Calculated properties

AM05 gives a neutral rhodium-on-zirconium antisite in cubic NiRhZrMg (F-43m) (supercell size: 32 atoms) an average DOS within approximately ±0.4 eV of the Fermi level of 0.680 states/eV per atom. vdW-DF2 gives neutral oxygen at an interstitial site in rhombohedral PtTi3Se6 (R-3) (supercell size: 30 atoms) (remark: doubtful: the average over energy may be far from the value at the Fermi level itself, and can even change the other way) an average DOS within approximately ±0.4 eV of the Fermi level of 0.555 states/eV per atom. HSE06 predicts that monoclinic MnNaO4 (P21/c) has a calculated largest energy gap near the Fermi level of 3.445 eV and a calculated HOMO-LUMO energy gap ΔE_HL of 3.445 eV. r2SCAN+rVV10 predicts that neutral copper at an interstitial site in orthorhombic P (Amm2) (24-atom cell, μ_i = μ_i(pure element)) (remark: doubtful: it includes the strain energy of another functional's geometry) has a defect formation energy of 0.2 eV. r²SCAN predicts that a neutral nickel vacancy (next to 8 Cu and 4 Ni) in tetragonal Cu4Ni3 (I4/mmm) (35-atom simulation cell, Ni-rich chemical potentials) has a defect formation energy of 1.1 eV. r2SCAN+D3(BJ) predicts that the tetragonal Al3Ir (100) surface (P42/mnm) (6.5 Å thick) has an average DOS within approximately ±0.2 eV of the Fermi level of 0.393 states/eV per atom. PBEsol predicts that the (010) surface of La2NiTiO6 (P21/c) (8.3 Å film) has an E_vac − E_CBM of 4.4 eV. HSE06+D3(BJ) predicts that molybdenum at the hafnium position in rhombohedral Hf2PSe2 (R-3m) (on 1 of 14 sublattice sites) has an average DOS within approximately ±0.4 eV of the Fermi level of 0.220 states/eV per atom. HSE06 predicts that the monoclinic ZnTlLiSe2 (110) surface (C2/m) (11.6 Å thick) has an average nearest-neighbor distance of 2.530 Å, a distance between the top and bottom atomic planes of the slab of 11.37 Å and a minimum nearest-neighbour distance of 2.222 Å. PBEsol+DMFT gives tetragonal Al2CoIr (P4/mmm) a maximum long-time d-shell magnetic moment in the paramagnetic phase of 0.259 Bohr magnetons, a max. d-shell μ_inst of 1.358 Bohr magnetons and a quasiparticle mass enhancement of 1.460. DD-r2SCANH predicts that a neutral Cl vacancy (site 2 of 7) in TlBi2Cl7 (P-1) (40-atom cell) (remark: doubtful) has a calculated largest energy gap near the Fermi level of 2.689 eV. HSE06 predicts that potassium at the cesium position in orthorhombic PbCdCs2 (Cmcm) (6.25% K doping) has a calculated largest energy gap near the Fermi level of 0.521 eV and a calculated HOMO-LUMO energy gap ΔE_HL of 0.521 eV. HSE06 predicts that the rhombohedral Zn3Mg2Se2Te3 (11-20) surface (R3m) (8.5 Å thick) has an ionisation energy of 6.0 eV. r²SCAN predicts that cubic AlZnRhIr (P-43m) has an average volume per atom of 13 Å^3/atom. mBEEF gives a neutral nickel-on-aluminum antisite (site 1 of 6) in monoclinic Al6Ni3NbTa2 (Cm) (supercell size: 36 atoms) an average DOS within approximately ±0.4 eV of the Fermi level of 0.639 states/eV per atom. LDA predicts that the (100) surface of CaIr2SiGe (P4/nmm) (8.3 Å film) has a calculated E_gap of 0.0 eV.